Computed values

formula; space group; case; functional; remark; result
B2 PdCu; Pm3̄m, #221; -; r²SCAN+SOC; -; density of states within about 0.4 eV of the Fermi energy 1.035 states/eV per atom
AgCrTe₂(101̄0) slab; R3̄m, #166; d_slab = 3.4 Å; r2SCAN meta-GGA; -; surface energy σ 0.53 J/m^2
La₃GeS₂(112̄0) slab; P3̄m1, #164; d_slab = 6.4 Å; HSE06 hybrid DFT; -; theoretical band gap Eg 0.00 eV
Co₂AgCu₃; P3m1, #156; Ni dopant on a Cu site (next to 3 Ag and 9 Cu), x_Ni = 8.33%; r2SCAN meta-GGA; -; "lattice parameter a 2.593 angstrom; cell parameter along the c axis 12.64 angstrom; average distance from the impurity site to the 12 nearest atoms 2.609 angstrom; per-atom volume change ΔV/V0 -0.344 %"
Hf₂TaRu; P4/mmm, #123; Sc dopant on a Hf site, substituted fraction x = 1/16; HSE12s; -; density of states within about 0.4 eV of the Fermi energy 0.654 states/eV per atom
NiSO₄ (nickel(II) sulfate); Cmcm, #63; neutral Ni on the S site, 36 atoms/cell; DFT (PBEsol); not the ground state; "net spin magnetization integrated over the cell 12 μ_B; highest spin magnetic moment among all atomic sites 1.556 μ_B"
MgCuSb; Cmc2₁, #36; Bi dopant on a Sb site, substituted fraction x = 1/8; HISS; -; density of states within about 0.4 eV of the Fermi energy 0.067 states/eV per atom
In₄Au₃SnBi; P3m1, #156; Ga dopant on an In site (site 4 of 4), substituted fraction x = 1/16; r²SCAN+SOC; doubtful: it includes the strain energy of another functional's geometry; energy of substitution 0.31 eV
Zr₄Nb₂C₃N₃; C2/m, #12; Bi dopant on a Zr site, substituted fraction x = 1/12; r2SCAN meta-GGA; -; "lattice parameter a 5.677 angstrom; cell parameter along the b axis 9.751 angstrom; cell parameter along the c axis 5.656 angstrom; average distance from the impurity site to the 6 nearest atoms 2.405 angstrom; per-atom volume change ΔV/V0 1.845 %"
Sc₂NiAs(010) slab; Amm2, #38; d_slab = 3.7 Å; DFT (PBEsol); -; work function φ 3.32 eV
NbPt4Pd2; C2/m; (100) surface, 8.7 Å film; r²SCAN+SOC; -; theoretical band gap Eg 0.00 eV
Mo₅Ru₈Co; Cm, #8; Pb dopant on a Mo site (next to 8 Mo and 4 Ru), substituted fraction x = 1/15; HSE12s; -; density of states within about 0.4 eV of the Fermi energy 0.735 states/eV per atom
BaMgAu₂Ga; I4̄m2, #119; Cd dopant on an Au site, substituted fraction x = 1/10; AM05; -; density of states within about 0.4 eV of the Fermi energy 0.536 states/eV per atom
In2PAs; Pmn21; -; HSE06 hybrid DFT; -; theoretical band gap Eg 0.70 eV
Ba₄Ag₂N; P2₁/m, #11; -; optB88-vdW; -; density of states within about 0.4 eV of the Fermi energy 0.651 states/eV per atom
YAgS₂(112̄0) slab; P3m1, #156; d_slab = 4.0 Å; r2SCAN meta-GGA; -; ionization energy 5.73 eV
IrAl3; Cmcm; (001) surface, 4.2 Å film; r2SCAN meta-GGA; -; density of states within about 0.2 eV of the Fermi energy 0.540 states/eV per atom
calcium metagermanate perovskite(100) slab; Pnma, #62; d_slab = 10.6 Å; DFT-LDA; -; ionization energy 6.63 eV
CsRbAg₂ZrTe₄; P2, #3; -; r2SCAN meta-GGA; -; "lattice parameter a 6.591 angstrom; cell parameter along the b axis 6.579 angstrom; cell parameter along the c axis 8.247 angstrom"
ZrCu3; P63/mmc; (10-10) surface, 9.7 Å film; DFT (PBEsol); -; surface energy σ 1.62 J/m^2
Pt2CuAl3; P-4m2; Sn substituting for Al (next to 4 Pt), 1 in 12; DFT (PBEsol); -; density of states within about 0.4 eV of the Fermi energy 0.394 states/eV per atom
K₂CuIrH₆; P3̄m1, #164; neutral Ir vacancy, 60 atoms/cell; r²SCAN+D3(BJ)-ATM; -; "net spin magnetization integrated over the cell 1 μ_B; highest spin magnetic moment among all atomic sites 0.185 μ_B"
Zr₅Pb₃; P6₃/mcm, #193; Ti dopant on a Zr site (8-fold site), substituted fraction x = 1/20; r²SCAN+SOC; doubtful: it includes the strain energy of another functional's geometry; energy of substitution 0.29 eV
YScN₂; P2/m, #10; C dopant on a N site (site 2 of 4), substituted fraction x = 1/12; r²SCAN+rVV10; -; energy of substitution 4.13 eV